Calculated properties

Formula, Space group, System, Theory, Remark, Result
the reaction MoO2(NH3)Br2* → MoO2(NH3)Br* + Br* on Mo/N-terminated β-Mo2N(001), -, -, rev-vdW-DF2, further bonds break past the saddle, Mo-Br distance in the transition state (breaking bond) 2.92 Å; magnitude of the transition state's imaginary frequency (rigid slab) 46 cm-1; net Bader charge on the adsorbate in the transition state -1.49 e; zero-point correction to the forward barrier -0.02 eV
a-TiO₂ slab with 4.1 surface OH per nm², -, "reaction O-H* + Hf(NMe2)4 → O-Hf(NMe2)3* + HNMe2 (Hf(NMe2)4 = tetrakis(dimethylamido)hafnium) at a full inhibitor layer of aniline (bound by aniline + OH* → C6H6N* + H2O; 2.7 per nm²), A = 1.46 nm² per cell", r2SCAN+rVV10, one patch of a glass that a learned potential made, reacting H-N distance at the transition state 1.47 Å; reacting Hf-O distance at the transition state 2.43 Å; reacting O-H distance at the transition state 1.09 Å; reacting Hf-N distance at the transition state 2.17 Å
bare TiN(100), -, "reaction [C2H3O2]* + MoF6 → F* + [C2H3O2]MoF5* at a full inhibitor layer of acetic acid (bound by AcOH → C2H3O2* + ½ H2; 5.6 per nm²), less one molecule per cell,, 1.78 nm² cell, gas at 10 Pa", transition-state theory on optB88-vdW//r2SCAN+rVV10, not checked against measurements; other bonds change too; with estimated vibrations, log10 of the reverse rate constant in s⁻¹ (400 °C) 11.0
pristine CoSi₂(111) terminated by a complete Si–Co–Si triple layer, -, "N atom (bonded to 2 C and Zr, and to Si of the surface; one of 3 alike) of intact adsorbed Zr(NEtMe)4, θ = 0.91 nm⁻²", PBEsol ΔSCF on r2SCAN+rVV10 geometries, "its lab check passed, but had no case like this", "core-level N 1s binding energy (from the Fermi level, calibrated to one measured line) 398.98 eV"
amorphous SiO2 with 4.1 OH per nm², -, "reaction O-H* + Mo(NMe2)4 → O-Mo(NMe2)3* + HNMe2 (Mo(NMe2)4 = tetrakis(dimethylamido)molybdenum) at a full inhibitor layer of acetic acid (bound by AcOH + OH* → C2H3O2* + H2O; 3.4 per nm²), 1.45 nm² cell, gas at 10 Pa", transition-state theory on optB88-vdW//r2SCAN+rVV10, "not checked against measurements; from a constrained structure, not a true saddle; one patch of a glass that a learned potential made; the slab has a lower form; with estimated vibrations", log10 of the rate constant of the reaction from the adsorbed state in s⁻¹ (250 °C) 3.2
H_i in a-InGaZnO₄, -, "E_F = E_CBM, μ = ½E(H₂)", HSE06 (relaxed in HSE06), "a learned potential made the glass; not checked against measurements; some of its traps are shallow in r2SCAN, and may ionise in a larger cell", standard deviation over sites of the formation energy (charge -1) 0.36 eV
pair of neutral Na and La atoms in vacuum, -, "zero of energy at infinitely separated atoms, lowest electronic state obtained", scalar-relativistic ωB97M-V, not checked against measurements, interaction energy (1.8 Å apart) 7.075 eV; interaction energy (2 Å apart) 3.506 eV; interaction energy (2.2 Å apart) 1.718 eV; interaction energy (2.4 Å apart) 0.754 eV; interaction energy (2.6 Å apart) 0.190 eV; interaction energy (2.8 Å apart) -0.147 eV
3C-SiC, F-43m, "Ni on Si's site, charge -1, 3 unpaired electrons, no free-carrier scattering, 1e20 defects/cm³", PBEsol (partly with r2SCAN force constants) + T-matrix and Boltzmann transport, "the same calculation in r2SCAN missed its lab check on dopants that give free carriers; the defect's scattering is probably a little low; leaves out scattering by the defect's spin or reorientation; may not be converged in the phonon mesh; from a small supercell, whose images affect the defect strongly", reduction of the lattice thermal conductivity at 300 K 52 %; added thermal resistivity at 300 K 2.2 m K/kW
reaction TiBr4* + SiI3* → TiBr3* + SiBrI3* on Si-terminated TiSi(210) (axes b < c < a), -, -, optB88-vdW//rev-vdW-DF2, this method puts whole depositions too far uphill; an adsorbate has partly split, reaction energy (each species adsorbed separately) 0.42 eV
amorphous Al₂O₃ surface with OH at an areal density of 7.2 nm⁻², -, "O atom (bonded to Mo) of intact adsorbed MoOCl4, θ = 0.90 nm⁻²", r2SCAN on r2SCAN+rVV10 geometries, "one small patch, and a learned potential made the glass; the surface is metastable, as it has a lower form", Bader charge of O (ground state) -0.65 e
bare Ru(0001) surface, -, "Ru atom (in C12H13Ru; bonded to 8 C, and to 3 Ru of the surface) of reacted (benzene)(1,3-cyclohexadiene)ruthenium (split into C12H13Ru (on Ru) and H (on Ru)), θ = 0.99 nm⁻²", r2SCAN on r2SCAN+rVV10 geometries, other products may be lower, "Bader charge of Ru (ground state) 0.46 e; Bader charge of Ru (with the core hole, counting its charge) 0.15 e; adsorbate's gain of Bader electrons with the core hole (which overstates the charge transfer) 0.93"
"monoclinic ZrO₂(-111), hydroxylated (4.5 bridging OH per nm²)", -, "reaction [C4H10O3P]H* + Hf(NMe2)4 → [C4H10O3P]Hf(NMe2)3* + HNMe2 (Hf(NMe2)4 = tetrakis(dimethylamido)hafnium) at a full inhibitor layer of butylphosphonic acid (bound by BuPO3H2 + OH* → PC4H10O3* + H2O; 4.5 per nm²), less one molecule per cell,, supercell area 1.33 nm², p_gas = 10 Pa", transition-state theory on ωB97M-V//r2SCAN+rVV10, "not checked against measurements; from a constrained structure, not a true saddle; the reference layer relaxed to a lower form; the top may be a constrained point on the way into the layer; with estimated vibrations", Arrhenius activation energy of the reaction from the adsorbed state (250 °C) 0.02 eV; log10 of the rate constant of the reaction from the adsorbed state in s⁻¹ (250 °C) 6.8; log10 of the reaction probability per collision (250 °C) -4.5
Sn interstitial in a-WN, -, "relaxed from the largest voids, site-averaged", DFT (r2SCAN), a learned potential made the glass, Bader charge of Sn (at rest) 0.90 e; Bader volume of Sn (at rest) 17.2 Å³; magnetic moment of Sn (at rest) 0.0 μB; distance from Sn to its nearest atom (at rest) 2.29 Å
gaseous RhFCl2⁺, -, "quartet, cation of: dichlorofluororhodium", ωB97X-D3(BJ), a ground state's spin is unsure, Hirshfeld charge on the Rh atom 0.81 e; Hirshfeld charge on the F atom -0.15 e; least positive Hirshfeld charge on one Cl atom 0.12 e; most positive Hirshfeld charge on one Cl atom 0.21 e; Hirshfeld spin population on the Rh atom 1.74; Hirshfeld spin population on the F atom 0.28
tetragonal (P42/nmc) HfO₂ co-doped with 3.12 at.% La and 3.12 at.% Ta (cation basis), -, "zero stress, one Hf₃₀LaTaO₆₄ special quasirandom structure (SQS)", DFT-PBEsol, "not checked against measurements; the tetragonal cell is distorted, and is tetragonal only on average", shortest edge of the pseudocubic cell 5.077 Å; middle edge of the pseudocubic cell 5.079 Å; longest edge of the pseudocubic cell 5.179 Å
the gas-phase dissociation RhHCl⁻ → RhH + Cl⁻, -, -, ωB97M-V//ωB97X-D3(BJ), not checked against measurements, dissociation energy at 0 K 1.83 eV
H–Si(110) (one Si–H bond per top-layer atom), -, surface Si atom (bonded to 4 Si; 1.9 Å below the surface's top heavy atom; one of 12 alike), r2SCAN ΔSCF on r2SCAN+rVV10 geometries, -, "core-level Si 2p3/2 binding energy (from the vacuum level, calibrated to one measured line) 103.92 eV; core-level Si 2p3/2 binding-energy shift (relative to the substrate's own line) 0.04 eV; initial-state part of the Si 2p3/2 shift (relative to the substrate's own line) -0.03 eV; final-state (screening) part of the Si 2p3/2 shift (relative to the substrate's own line) 0.07 eV"
R-type MoSe₂ homobilayer with AbA BcB stacking, -, "compressive normal stress of 0.5 GPa across the layers, letters run bottom to top, capital letters denote anions", rev-vdW-DF2, not checked against measurements, valence band maximum relative to the vacuum above -5.333 eV; conduction band minimum relative to the vacuum above -4.205 eV
ZnO, -, "Mo_Zn, atoms exchanged with reservoirs of the pure elements", r2SCAN with HSE06 band edges, an unsure finite-size correction; not checked against measurements, formation energy with Fermi level in mid gap -0.30 eV; most stable charge with Fermi level in mid gap 3 e
Ag, "Fm-3m, cubic", Ru substituting for Ag at an intrinsic stacking fault (ISF) on (111), DFT (r2SCAN), this method missed its lab check, change in the fault energy per 1% of sites (estimated for a dilute random solution) 5.4 mJ/m²
pair of neutral Kr and Pt atoms in vacuum, -, lowest-energy electronic state found, scalar-relativistic r2SCAN, -, highest occupied orbital energy (0.35 Å apart) -3.36 eV; highest occupied orbital energy (0.4 Å apart) -4.19 eV; highest occupied orbital energy (0.45 Å apart) -3.81 eV; highest occupied orbital energy (0.5 Å apart) -3.73 eV; highest occupied orbital energy (0.6 Å apart) -3.22 eV; highest occupied orbital energy (0.7 Å apart) -3.26 eV
pair of neutral S and Pd atoms in vacuum, -, "different orbitals for different spins, lowest state found", scalar-relativistic r2SCAN, -, expectation value of S² (0.6 Å apart) 0.00; expectation value of S² (0.7 Å apart) 0.00; expectation value of S² (0.8 Å apart) 0.00; expectation value of S² (0.9 Å apart) 2.01; expectation value of S² (1 Å apart) 2.01; expectation value of S² (1.1 Å apart) 2.01
CH3C(CH)O adsorbed on Mo(321), -, -, rev-vdW-DF2, this method missed its lab check, "formation energy (against CH4(g), H2O(g) and H2(g)) 1.04 eV"
the aqueous cleavage of the Si-O bond of Si(OSiH3)2F-OSiH3 (a cluster model of SiO2) by HF with acetic acid, -, "3 further explicit waters, etchant at 1 mol/L, its parts already together, an alternative to the lowest path found, associative path", LC-ωPBE-D3(BJ)/SMD//B3LYP-D4, this method missed its lab check, Gibbs energy barrier at 25 °C (largest rise from the reactants or any minimum reached first) 54.3 kJ/mol
"w-AlN:Y with Y at 16.7% of cation sites, filling adjacent (0001) cation layers successively", -, "Al₄₀Y₈N₄₈ supercell, zero stress, monodomain", DFT-PBEsol, not checked against measurements, elastic constant C11 298 GPa; elastic constant C12 117 GPa; elastic constant C13 113 GPa; elastic constant C33 287 GPa; elastic constant C44 51 GPa
pristine Cu(111), -, "reaction Hf(NMe2)4 → C8H23HfN4* + H* (by C-H scission; Hf(NMe2)4 = tetrakis(dimethylamido)hafnium) at a full inhibitor layer of pyridine (bound by pyridine → C5H4N* + ½ H2; 4.7 per nm²), A = 1.48 nm² per cell", r2SCAN+rVV10, "not checked against measurements; a product has no bond to the surface, and might desorb; the inhibitors move aside, over an unknown barrier", reaction energy (from the separated reactants to the adsorbed products) 1.38 eV
M-phase (P21/c) HfO₂ (011) film with 8 layers of metal ions and vacuum on both sides, -, with 1 adsorbed H₂O per face in a 37 Å² surface unit cell, r2SCAN+rVV10, not checked against measurements, "mean bond length in cation layer 1 (counted from the surface, mean of both faces) 2.083 Å; mean bond length in cation layer 2 (counted from the surface, mean of both faces) 2.124 Å; mean bond length in cation layer 3 (counted from the surface, mean of both faces) 2.122 Å; mean bond length in cation layer 4 (counted from the surface, mean of both faces) 2.123 Å"
GaN, -, "Pt_Ga, μ_tot(q = +2) = 1 μB, μ_tot(q = +1) = 2 μB", DFT (r2SCAN), -, mass-weighted displacement ΔQ between the charge states (+2/+1) 2.07 amu^½ Å; largest displacement of an atom between the charge states (+2/+1) 0.12 Å
gas-phase abstraction Pt(CH3)2(cod) + OH → Pt(cyclo[CH2CH2CHCHCH2CHCHCH])(CH3)2 + H2O, -, "cod: 1,5-cyclooctadiene", ωB97X-D3(BJ), -, Hirshfeld charge on the Pt in the first product 0.35 e; O-H distance (new bond in the second product) 0.96 Å; O-H Mayer bond order (new bond in the second product) 1.00; Hirshfeld charge on the O in the second product -0.33 e
ligand-exchange reaction MoCl₄ + Al(N(CH₃)₂)3 → Mo(N(CH₃)₂)Cl₃ + Al(N(CH₃)₂)2Cl in the gas phase, -, -, ωB97X-D3(BJ), -, Mo-N distance (new bond in the first product) 1.86 Å; Mo-N Mayer bond order (new bond in the first product) 1.20; Hirshfeld charge on the Mo in the first product 0.61 e; Al-Cl distance (new bond in the second product) 2.10 Å; Al-Cl Mayer bond order (new bond in the second product) 1.13; Hirshfeld charge on the Al in the second product 0.57 e
amorphous Ga-Zn oxide (Ga:Zn = 1:2), -, "Ga atom (bonded to 4 O; 2.96 Å from the defect) at an O vacancy holding one H (charge +1; as H on metal; the missing O was bonded to 2 Ga and 1 Zn; nearest metals Ga at 1.7 Å, Zn at 2.9 Å, Ga at 3.0 Å, Zn at 3.4 Å and Zn at 3.4 Å)", HSE06 on r2SCAN geometries, such values missed their lab check; a learned potential made the glass, quadrupole coupling C_Q of ⁷¹Ga 19.6 MHz
H₃O⁺-promoted hydrolysis of the Si–N bond of the Si3N4 model cluster Si(NH₂)(OH)₂-NH₂ in water, -, "1 M etchant, 3 more waters treated explicitly, associative channel", LC-ωPBE-D3(BJ)/SMD//B3LYP-D4, this method missed its lab check, "Gibbs energy of the reactant complex relative to the separated reactants (25 °C) -16.7 kJ/mol; Gibbs energy of the first transition state relative to the separated reactants (Si-O forms, 25 °C) 4.0 kJ/mol; Gibbs energy of the first intermediate relative to the separated reactants (adduct, 25 °C) -21.4 kJ/mol; Gibbs energy of the second intermediate relative to the separated reactants (adduct, 25 °C) -3.3 kJ/mol; Gibbs energy of the third intermediate relative to the separated reactants (adduct, 25 °C) -73.6 kJ/mol; Gibbs energy of the fourth transition state relative to the separated reactants (Si-N breaks, 25 °C) -37.6 kJ/mol"